- SrAg2SiSe4 (space group Ama2): r2SCAN meta-GGA computed smallest direct gap 1.61 eV